Computed values

| Compound | Symmetry | System | Theory | Result |
|---|---|---|---|---|
| orthorhombic InGa4P2As3 | Imm2 | ε_biax = -3% in the (001) plane | DFT-HSE06 | d_max from Ga to its first coordination shell 2.429 angstrom; strain perpendicular to the (001) plane 2.478 % |
| In2GaAs3 | C2/m | +1% biaxial strain in the (001) plane | DFT-PBEsol | d_max from Ga to its first coordination shell 3.269 angstrom; strain perpendicular to the (001) plane -0.571 % |
| In5GaP4Sb2 | Cm | -0.8% biaxial strain in the (001) plane | DFT-r2SCAN | d_max from Ga to its first coordination shell 2.628 angstrom; strain perpendicular to the (001) plane 0.661 % |
| orthorhombic YGa | Cmcm | [100] axis strained uniaxially by +2% | DFT-r2SCAN | d_max from Ga to its first coordination shell 2.597 angstrom; average Poisson strain -0.546 % |